First-principles data

(110) Pd₂NiAu₃Sn₆ surface (space group C2/m), t_film = 8.1 Å / DFT-PBEsol / surface energy: 1.0 J/m²
Sc4WRu5 (space group P4/mmm), (110) surface, 8.9 Å film / DFT-PBEsol / surface energy: 2.3 J/m²
GaAlAs2 (space group P-3m1), (11-20) surface, 9.4 Å film / DFT (r2SCAN) (remark: doubtful: the cell's symmetry or starting geometry may have kept it from a lower structure) / surface energy: 0.5 J/m²
(100) CaBe₂N₂ surface (space group I4/mcm), t_film = 5.5 Å / DFT-PBEsol / surface energy: 2.4 J/m²